{"formula": "gaseous GeCl4(NMe3)", "case": "name: tetrachloro(trimethylamine)germanium", "xc": "binary-encounter-Bethe (BEB) theory on Hartree-Fock orbitals with an ωB97M-V threshold", "remark": "not checked against measurements", "total electron-impact ionization cross section at 12 eV [Å²]": 0.456, "total electron-impact ionization cross section at 15 eV [Å²]": 2.64, "total electron-impact ionization cross section at 20 eV [Å²]": 8.31, "total electron-impact ionization cross section at 30 eV [Å²]": 16.6, "total electron-impact ionization cross section at 50 eV [Å²]": 23.6, "total electron-impact ionization cross section at 70 eV [Å²]": 25.0}
{"formula": "gaseous Ni(OH)2", "case": "name: dihydroxonickel", "xc": "binary-encounter-Bethe (BEB) theory on Hartree-Fock orbitals with an ωB97M-V threshold", "remark": "not checked against measurements; Hartree-Fock's electronic state may differ from DFT's", "total electron-impact ionization cross section at 12 eV [Å²]": 0.0458, "total electron-impact ionization cross section at 15 eV [Å²]": 0.506, "total electron-impact ionization cross section at 20 eV [Å²]": 1.63, "total electron-impact ionization cross section at 30 eV [Å²]": 3.52, "total electron-impact ionization cross section at 50 eV [Å²]": 5.43, "total electron-impact ionization cross section at 70 eV [Å²]": 6.16}
{"formula": "gaseous (CH2SiH2)3", "case": "name: 1,3,5-trisilacyclohexane", "xc": "binary-encounter-Bethe (BEB) theory on Hartree-Fock orbitals with an ωB97M-V threshold", "remark": "not checked against measurements", "total electron-impact ionization cross section at 12 eV [Å²]": 0.499, "total electron-impact ionization cross section at 15 eV [Å²]": 2.71, "total electron-impact ionization cross section at 20 eV [Å²]": 7.38, "total electron-impact ionization cross section at 30 eV [Å²]": 13.9, "total electron-impact ionization cross section at 50 eV [Å²]": 18.6, "total electron-impact ionization cross section at 70 eV [Å²]": 19.1}
{"formula": "gaseous AlMeF2", "case": "name: difluoro(methyl)aluminium", "xc": "binary-encounter-Bethe (BEB) theory on Hartree-Fock orbitals with an ωB97M-V threshold", "remark": "not checked against measurements", "total electron-impact ionization cross section at 12 eV [Å²]": 0.00119, "total electron-impact ionization cross section at 15 eV [Å²]": 0.276, "total electron-impact ionization cross section at 20 eV [Å²]": 1.44, "total electron-impact ionization cross section at 30 eV [Å²]": 3.77, "total electron-impact ionization cross section at 50 eV [Å²]": 5.97, "total electron-impact ionization cross section at 70 eV [Å²]": 6.70}
{"formula": "gaseous SiN", "case": "name: silicon mononitride", "xc": "binary-encounter-Bethe (BEB) theory on Hartree-Fock orbitals with an ωB97M-V threshold", "remark": "not checked against measurements", "total electron-impact ionization cross section at 12 eV [Å²]": 0.278, "total electron-impact ionization cross section at 15 eV [Å²]": 0.955, "total electron-impact ionization cross section at 20 eV [Å²]": 2.18, "total electron-impact ionization cross section at 30 eV [Å²]": 3.66, "total electron-impact ionization cross section at 50 eV [Å²]": 4.69, "total electron-impact ionization cross section at 70 eV [Å²]": 4.82}